Computed values

N12 run on Mg2CdZn2Se5 [Imm2] finished: calculated E_g^dir = 1.427 eV
MACE-MPA-0 (machine-learned potential) run on Ta4AuC2As [P-6m2], silicon substituting for arsenic, substitution level 1/4 finished: ΔE_sub = 0.06 eV
GGA-PBEsol run on Pt3Cu7 [C2/m], (010) surface, 5.6 Å film finished: calculated band gap = 0.00 eV
GFN1-xTB (tight binding) run on niobium monosulfide (NbS) [P-3m1], gold substituting for niobium, substitution level 1/18 (remark: doubtful: it relaxed to a cell whose proportions differ from the given one's by over 8%) finished: density of states within about 0.4 eV of the Fermi energy = 1.456 states/eV per atom
LDA run on PdAuAl4 [P4/mmm] finished: density of states within about 0.2 eV of the Fermi energy = 0.350 states/eV per atom
r2SCAN-L run on MoAl4 [P1], Si substituting for Al (site 2 of 7), 1 in 24 finished: density of states within about 0.4 eV of the Fermi energy = 0.298 states/eV per atom
GAM run on BaPt2Zn4, (100) slab, slab thickness of about 8 Å, indexed in the ordered cell, Zn atoms nearest the surface replaced with Cd finished: E_vac − E_F = 3.70 eV
HSE06 run on LiCuAl2Se4 [I-4], neutral vacant lithium site, periodic cell with 64 atoms (remark: doubtful) finished: total magnetization of the cell = 1 Bohr magnetons
mBEEF run on Ta2V2GeSi [P4mm] finished: density of states within about 0.4 eV of the Fermi energy = 0.525 states/eV per atom
MACE-MPA-0 (machine-learned potential) run on MgNiSn2 [Cmmm] finished: bulk modulus B_0 = 59 GPa
LDA run on Ti5Si [R32] (remark: doubtful: it includes the strain energy of another functional's geometry) finished: E_f = -0.31 eV atom⁻¹
HSE06 run on La5NS4 [R-3m] finished: density of states within about 0.2 eV of the Fermi energy = 0.341 states/eV per atom
mBEEF run on WMo2Al8(1 0 0) surface [C2/m], film thickness 13.5 Å (remark: doubtful: it includes the strain energy of another functional's geometry) finished: surface formation energy = 2.43 J/m²
TASK run on AgZnAsO4 [I-4] finished: calculated band gap = 2.40 eV
SCAN run on WSiGe [P3212] finished: mixing energy relative to WSi2 and WGe2 in the P6222 structure = 31.56 meV per atom
rev-vdW-DF2 run on MoAl5 [R-3c] finished: density of states within about 0.4 eV of the Fermi energy = 0.260 states/eV per atom
r²SCAN run on WMo5N3 [P3m1], neutral vacant tungsten site, periodic cell with 36 atoms finished: average outward displacement of the defect's nearest neighbors = 0.021 Å, maximum displacement of a host atom from its unrelaxed position = 0.101 Å
HSE06 run on Sc2BiS [R-3m], arsenic substituting for bismuth, substitution level 1/7 finished: density of states within about 0.4 eV of the Fermi energy = 0.365 states/eV per atom
r²SCAN run on ZrNbV4 [F-43m], tantalum substituting for vanadium, substitution level 1/16 finished: density of states within about 0.4 eV of the Fermi energy = 1.540 states/eV per atom
BEEF-vdW run on Mg2HfPd9 [P4/mmm], zinc substituting for magnesium, substitution level 1/4 finished: ΔE_sub = 0.67 eV
r²SCAN run on TaMn2Ge [P4/mmm], gallium substituting for germanium, doped with 12.5% gallium finished: density of states within about 0.4 eV of the Fermi energy = 0.437 states/eV per atom, degree of spin polarisation around E_F = -70.01 %, total magnetization of the cell = 8.826 Bohr magnetons, max. atomic spin moment m_s = 0.799 Bohr magnetons
GGA-PBEsol run on Hf3SnS8 [R-3m] finished: E_f = -1.26 eV atom⁻¹
GAM run on Sc2LiAlGa [Pmc21] (remark: doubtful: it relaxed to a cell whose proportions differ from the given one's by over 8%) finished: E_f = -0.16 eV atom⁻¹
r²SCAN run on TaNbV2N4 [P-6m2], ruthenium substituting for tantalum, substitution level 1/4 finished: lattice parameter along the a axis = 2.872 Å, c-axis lattice parameter = 10.71 Å, average nearest-neighbor distance at the 6-coordinate dopant site = 2.187 Å, change in average atomic volume = -0.530 %
HSE06+D3 run on Bi4Sb2Se4Te5 [Cm], ultrathin sheet, N = 2 layers finished: ⟨d_NN⟩ = 2.904 Å, thickness excluding van der Waals radii = 17.70 Å, mean interlayer spacing ⟨d⟩ = 10.26 Å
GGA-PBEsol run on CoNi4(0 0 1) surface [I4/m], film thickness 3.5 Å finished: density of states within about 0.2 eV of the Fermi energy = 1.553 states/eV per atom, degree of spin polarisation around E_F = -71.10 %, max. atomic spin moment m_s = 1.923 Bohr magnetons
SevenNet-l3i5 (machine-learned potential) run on Ca4IrPt(0 0 1) surface [C2/c], film thickness 7.8 Å finished: surface formation energy = 0.53 J/m²
MACE-MPA-0 (machine-learned potential) run on ScPt4Al3 [R-3m] finished: E_f = -1.05 eV atom⁻¹
PET-OMAD-S (machine-learned potential) run on PdAu6 [P4/mmm], cadmium substituting for gold (10-fold site), substitution level 1/24 finished: ΔE_sub = -0.71 eV
r²SCAN run on Ti4Sn2CP [P-3m1] finished: lattice parameter along the a axis = 3.280 Å, c-axis lattice parameter = 14.06 Å
GGA-PBEsol run on Cs3RbAu4O4 [Imm2] (remark: doubtful) finished: hole eff. mass (directional harmonic avg.) = 4.482 m_e
LDA run on Ag2Zn3Ga2(1 0 0) surface [C2/m], film thickness 8.6 Å (remark: doubtful) finished: density of states within about 0.2 eV of the Fermi energy = 0.322 states/eV per atom